{"formula": "gaseous TeMePh", "case": "name: methyl(phenyl)tellurium", "xc": "ωB97M-V//ωB97X-D3(BJ)", "Te 5p share of the orbital emptied by vertical ionization [%]": 78, "C 2p share of the orbital emptied by vertical ionization [%]": 19, "root-mean-square radius of the orbital emptied by vertical ionization [Å]": 2.2}